First-principles data

According to r2SCAN+rVV10, a (111)-oriented cubic HgIn₄Te₃ surface (space group P-43m, cubic) has a surface energy of 0.35 J/m².